Computed values

compound  space group  case  functional  remark  result
hexagonal TaWMo2C4  P-6m2, no. 187  -  WC  -  density of states N(E) averaged over approximately EF ± 0.2 eV 0.307 states/eV per atom
cubic Al (aluminum)  I-43d, no. 220  -  DFT-LDA  -  density of states N(E) averaged over approximately EF ± 0.2 eV 0.414 states/eV per atom
rhombohedral WTi4C5  R-3m, no. 166  -  LAK  -  density of states N(E) averaged over approximately EF ± 0.2 eV 0.201 states/eV per atom
Zr2NC  R-3m  on the lattice of Zr2NO  GGA-PBEsol  -  density of states N(E) averaged over approximately EF ± 0.2 eV 0.242 states/eV per atom; mean Fermi speed 8.362 10⁵ m/s
Pd5AlI2  -  nanosheet  WC  -  density of states N(E) averaged over approximately EF ± 0.2 eV 0.355 states/eV per atom
2H-tantalum disulfide  P6_3/mmc, no. 194  -  PBE+D3(BJ)  -  density of states N(E) averaged over approximately EF ± 0.2 eV 0.748 states/eV per atom
hexagonal CaGa2  P6_3/mmc, no. 194  -  revTPSS  -  density of states N(E) averaged over approximately EF ± 0.2 eV 0.131 states/eV per atom
hexagonal TiNbN2  P-6m2, no. 187  uniaxial strain ∥ [0001]: +2%  r²SCAN  -  density of states N(E) averaged over approximately EF ± 0.2 eV 0.435 states/eV per atom; mean Fermi speed 3.657 10⁵ m/s
trigonal WZrSeTe3  P3m1, no. 156  uniaxial strain ∥ [1-100]: -1.5%  rev-vdW-DF2  -  density of states N(E) averaged over approximately EF ± 0.2 eV 0.364 states/eV per atom
monoclinic SiC (silicon carbide)  Cm, no. 8  -  WC  -  density of states N(E) averaged over approximately EF ± 0.2 eV 0.108 states/eV per atom
cubic NbMoCo4  F-43m, no. 216  uniaxial strain ∥ [111]: +2%  GGA-PBEsol  -  density of states N(E) averaged over approximately EF ± 0.2 eV 1.779 states/eV per atom; strain energy 4.661 meV atom⁻¹; uniaxial tensile stress (negative in compression) 6.643 GPa
rhombohedral CdGeP2 (cadmium germanium phosphide)  R3m, no. 160  -  GGA-PBEsol  -  density of states N(E) averaged over approximately EF ± 0.2 eV 0.257 states/eV per atom; mean Fermi speed 3.759 10⁵ m/s
hexagonal NdFeNi4  P-6m2, no. 187  -  GGA-PBEsol  -  density of states N(E) averaged over approximately EF ± 0.2 eV 3.108 states/eV per atom; spin polarisation of the electronic states near the Fermi level 49.94 %; maximum spin magnetic moment on a single atom 2.821 μB
trigonal CSi5  P3m1, no. 156  at p = 3 GPa  revTPSS  -  density of states N(E) averaged over approximately EF ± 0.2 eV 0.144 states/eV per atom
tetragonal KNa3In2Al2  P-4m2, no. 115  -  GGA-PBE  -  density of states N(E) averaged over approximately EF ± 0.2 eV 0.192 states/eV per atom
orthorhombic WTiO4  Cmmm, no. 65  (010) in-plane biaxial strain of +2%  GGA-PBE  -  density of states N(E) averaged over approximately EF ± 0.2 eV 0.649 states/eV per atom
W3Mo5  C2/m  +4.5% shear strain between [001] and [010]  GGA-PBEsol  -  density of states N(E) averaged over approximately EF ± 0.2 eV 0.537 states/eV per atom; strain energy 14.99 meV atom⁻¹; shear stress component 6.867 GPa
hexagonal TaReSe4  P-6m2, no. 187  -  PBE+D3(BJ)  -  density of states N(E) averaged over approximately EF ± 0.2 eV 0.774 states/eV per atom
orthorhombic GeSi4C4Sn  Imm2, no. 44  +2% biaxial strain parallel to (001), zero out-of-plane strain  DFT-LDA  -  density of states N(E) averaged over approximately EF ± 0.2 eV 0.098 states/eV per atom; ⟨σ∥⟩ (tension positive) 6.882 GPa
monoclinic HfWO5  Pm, no. 6  (100) in-plane biaxial strain of +3%  WC  doubtful  density of states N(E) averaged over approximately EF ± 0.2 eV 0.077 states/eV per atom
monoclinic TiPtNi2Si4  Pm, no. 6  -  DFT-LDA  -  density of states N(E) averaged over approximately EF ± 0.2 eV 0.503 states/eV per atom
trigonal Cd3SeTe2  P-3m1, no. 164  -  WC  doubtful  density of states N(E) averaged over approximately EF ± 0.2 eV 0.346 states/eV per atom
rhombohedral Hf2Nb2CrN5  R3m, no. 160  -  GGA-PBEsol  -  density of states N(E) averaged over approximately EF ± 0.2 eV 0.330 states/eV per atom; maximum spin magnetic moment on a single atom 2.096 μB
hexagonal InBC  P-6m2, no. 187  -  GGA-PBEsol  -  density of states N(E) averaged over approximately EF ± 0.2 eV 0.241 states/eV per atom; mean Fermi speed 7.620 10⁵ m/s